First-principles data

YSc2In2N5 (#160); PBEsol; harmonic mean of the directional hole effective masses 0.411 m_e
K6TaNbSe8 (#146); PBE; harmonic mean of the directional hole effective masses 1.192 m_e